Computed values

| formula | case | method | remark | ΔH_298K for the reaction [eV] |
|---|---|---|---|---|
| reaction Ir(CH2CHCH2)3(g) + 51/2 H2O2(g) → Ir(s) + 9 CO2(g) + 33 H2O(g) | - | ωB97M(2) with measured sublimation enthalpies | the same calculation in ωB97M-V missed its lab check | -85.50 |
| the reaction Ru(PhEt)(chd)(g) + 11 O2(g) → Ru(s) + C6H6(g) + 8 CO2(g) + 6 H2O(g) | PhEt: ethylbenzene, chd: 1,3-cyclohexadiene | CCSD(T) with measured sublimation enthalpies | - | -49.11 |
| the reaction Ni(iPr-dad)2(g) + SiH3CH3(g) → NiSi(s) + 11/3 CH3CCH(g) + 2 CH3CN(g) + 2 HCN(g) + 23/3 H2(g) | iPr-dad: 1,4-diisopropyl-1,4-diazabutadiene | ωB97M(2) with measured sublimation enthalpies and rev-vdW-DF2's formation energy of the solid | the same calculation in ωB97M-V missed its lab check | 11.11 |
| reaction 3 Ir(acac)(CO)2(g) + 5/2 Si2H6(g) → Ir3Si5(s) + 3 CH3C(O)CHCCH2(g) + 3/2 CO2(g) + 9/2 CO(g) + 15/2 H2(g) + 3/2 H2O(g) | acac: acetylacetonate | ωB97M(2) with measured sublimation enthalpies and rev-vdW-DF2's formation energy of the solid | the same calculation in ωB97M-V missed its lab check | 2.14 |
| net deposition reaction Mo(CO)6 (g) + 4 SiH3Cl (g) -> MoSi2 (s) + 2 SiCl2 (g) + 6 CO (g) + 6 H2 (g) | - | ωB97M(2) with measured sublimation enthalpies and rev-vdW-DF2's formation energy of the solid | the same calculation in ωB97M-V missed its lab check | 4.16 |
| reaction 3 Al(N(CH3)2)3(g) + Sc(N(CH3)2)3(g) → Al3Sc(s) + 12 CH3NCH2(g) + 6 H2(g) | - | ωB97M(2) with measured sublimation enthalpies and rev-vdW-DF2's formation energy of the solid | the same calculation in ωB97M-V missed its lab check | 14.78 |
| Mo(CH2CHCH2)4(g) + 12 O2(g) → Mo(s) + 12 CO2(g) + 10 H2(g) | - | CCSD(T) with measured sublimation enthalpies | - | -52.45 |
| reaction Ti(C6H6)2(g) + 1/2 [Al(N(CH3)2)3]2(g) + 33/2 H2(g) → TiAl(s) + 3 CH3NCH2(g) + 12 CH4(g) | - | ωB97M-V with measured sublimation enthalpies and rev-vdW-DF2's formation energy of the solid | this method missed its lab check | -7.92 |
| reaction Rh(EtCp)(chd)(g) + 26 HCOOH(g) → Rh(s) + 39 CO(g) + 43/2 H2(g) + 13 H2O(g) | chd: 1,3-cyclohexadiene | CCSD(T) with measured sublimation enthalpies | - | 21.67 |
| reaction Ta((CH3)3CN)(N(CH3)2)3(g) + 3 Al(CH3)3(g) → Al3Ta(s) + CH3C(CH2)CH3(g) + 3 CH3NCH2(g) + 5/4 C2H4(g) + HCN(g) + 3/2 H2(g) + 11/2 CH4(g) | - | CCSD(T) with measured sublimation enthalpies and rev-vdW-DF2's formation energy of the solid | - | 3.30 |
| reaction 2 Co(acac)2(g) + 9 Al(CH3)3(g) → Co2Al9(s) + 5/6 CH3CHCH2(g) + 21/2 C2H4(g) + 8 CO(g) + 31/2 CH4(g) | acac: acetylacetonate | ωB97M-V with measured sublimation enthalpies and rev-vdW-DF2's formation energy of the solid | this method missed its lab check | 3.60 |
| reaction Co(iPr-amd)2(g) + 4 SiH3Cl(g) → CoSi2(s) + 2 CH3CCH(g) + 2 SiCl2(g) + 4 CH3CN(g) + C2H4(g) + 11 H2(g) | iPr-amd: N,N'-diisopropylacetamidinate | ωB97M(2) with measured sublimation enthalpies and rev-vdW-DF2's formation energy of the solid | the same calculation in ωB97M-V missed its lab check | 10.32 |
| reaction 2 Al(CH3CH(CH2)CH3)3(g) + IrCp(CO)2(g) → IrAl(s) + AlCp(g) + 6 CH3C(CH2)CH3(g) + 2 CO(g) + 3 H2(g) | - | ωB97M-V with measured sublimation enthalpies and rev-vdW-DF2's formation energy of the solid | this method missed its lab check | 3.61 |
| reaction Ni(dmap)2(g) + 3 SiH2I2(g) → NiSi2(s) + CH3N(CH3)CH2C(CH3)O(g) + CH3CHCH2(g) + CH3NCH2(g) + SiI2(g) + H2(g) + H2O(g) + 4 HI(g) | dmap: 1-dimethylamino-2-propoxide | ωB97M(2) with measured sublimation enthalpies and rev-vdW-DF2's formation energy of the solid | the same calculation in ωB97M-V missed its lab check | 4.76 |
| reaction 3 RhH(PF3)4(g) + 4 SiH4(g) → Rh3Si4(s) + 12 PF3(g) + 19/2 H2(g) | - | ωB97M-V with measured sublimation enthalpies and rev-vdW-DF2's formation energy of the solid | this method missed its lab check | -1.02 |
| reaction Ni(iPr-dad)2(g) + Al(C2H5)3(g) → NiAl(s) + 4 CH3CCH(g) + 3 C2H4(g) + 4 HCN(g) + 15/2 H2(g) | iPr-dad: 1,4-diisopropyl-1,4-diazabutadiene | ωB97M-V with measured sublimation enthalpies and rev-vdW-DF2's formation energy of the solid | this method missed its lab check | 14.70 |
| reaction 19/3 AlI3(g) + 5 NiCl2(g) → Ni5Al3(s) + 10/3 AlCl3(g) + 19/2 I2(g) | - | CCSD(T) with measured sublimation enthalpies and rev-vdW-DF2's formation energy of the solid | - | -1.82 |
| reaction 2 Ir(C2H4)2Cp(g) + 9 AlH3(N(CH3)3)(g) → Ir2Al9(s) + 2 CpH(g) + 9 N(CH3)3(g) + 4 C2H4(g) + 25/2 H2(g) | - | ωB97M(2) with measured sublimation enthalpies and rev-vdW-DF2's formation energy of the solid | the same calculation in ωB97M-V missed its lab check | -2.36 |
| reaction 2 Ni(acac)2(g) + 1/2 Si2Cl6(g) + 7/2 H2(g) → Ni2Si(s) + 4 CH3C(O)CHCCH2(g) + 3 HCl(g) + 4 H2O(g) | acac: acetylacetonate | ωB97M(2) with measured sublimation enthalpies and rev-vdW-DF2's formation energy of the solid | the same calculation in ωB97M-V missed its lab check | 7.83 |
| reaction Ru(acac)2(CO)2(g) + 1/3 Si3H8(g) → RuSi(s) + 2 CH3CHO(g) + 2 C2H4(g) + 4 CO(g) + 1/3 H2(g) | acac: acetylacetonate | ωB97M(2) with measured sublimation enthalpies and rev-vdW-DF2's formation energy of the solid | the same calculation in ωB97M-V missed its lab check | 3.29 |
| the reaction Ti(C6H6)2(g) + 2 SiH3N(CH3)2(g) → TiSi2(s) + 2 C6H6(g) + 2 CH3NCH2(g) + 4 H2(g) | - | CCSD(T) with measured sublimation enthalpies and rev-vdW-DF2's formation energy of the solid | - | 0.68 |
| the reaction 13 Al(CH3CH(CH2)CH3)3(g) + 3 TiBr4(g) → Ti3Al(s) + 12 Al(CH3CH(CH2)CH3)2Br(g) + 15/2 CH3CH(CH3)CH3(g) + 15/2 CH3C(CH2)CH3(g) | - | ωB97M-V with measured sublimation enthalpies and rev-vdW-DF2's formation energy of the solid | this method missed its lab check | -4.17 |
| net ALD reaction TaF5(g) + 39/4 SiH2Cl2(g) → TaSi2(s) + 13/2 H2(g) + 13/2 SiHCl3(g) + 5/4 SiF4(g) | - | ωB97M(2) with measured sublimation enthalpies and rev-vdW-DF2's formation energy of the solid | the same calculation in ωB97M-V missed its lab check | -3.46 |